Crystal; Symmetry; Case; Theory; ΔE vs. the undeformed cell [meV per atom]; Average in-plane stress (tensile positive) [GPa]
trigonal Cr1 N3 Nb1 Ti1; P3m1, trigonal; +2.25% biaxial strain in the (10-10) plane; SevenNet-0 (machine-learned potential); 5.147; 3.882